First-principles data

formula	case	functional	remark	result
Zn-Si co-doped wurtzite AlN with 8.33% Zn and 8.33% Si on the cation sites	fully relaxed, one Al<sub>40</sub>Zn<sub>4</sub>Si<sub>4</sub>N<sub>48</sub> SQS, uniform switching through the layered hexagonal (P6_3/mmc) structure	r2SCAN	not checked against measurements	switching barrier 268.1 meV per formula unit; energy of the reversed state relative to the start, with the dopants left in place 0.7 meV per formula unit; spontaneous polarization (half the charge switched along c) 136.2 μC/cm²
wurtzite GaN with Sc on 41.7% of the cation sites	(0001) film at +2% biaxial strain, one quasi-random Ga28Sc20N48 cell, lowest unconstrained path found for polarization reversal in 48 formula units	r2SCAN	not checked against measurements	switching barrier 58.9 meV per formula unit
yttrium-doped Hf<sub>0.5</sub>Zr<sub>0.5</sub>O<sub>2</sub> in the polar Pca2_1 phase, Y on 6.25% of cation sites with compensating V_O on 1.56% of O sites	(001) film, biaxial strain ε = -2%, one Hf<sub>15</sub>Zr<sub>15</sub>Y<sub>2</sub>O<sub>63</sub> quasirandom cell, lowest-lying unconstrained +P to −P path found, 32 f.u.	PBEsol	not checked against measurements; the path passes a structure below both polar states	switching barrier 27.6 meV per formula unit
wurtzite GaN with 29.2% Sc on the cation sublattice	fully relaxed, one Ga<sub>34</sub>Sc<sub>14</sub>N<sub>48</sub> SQS, uniform switching through the layered hexagonal (P6_3/mmc) structure	HSE06 on r2SCAN+rVV10 geometries	not checked against measurements	switching barrier 243.9 meV per formula unit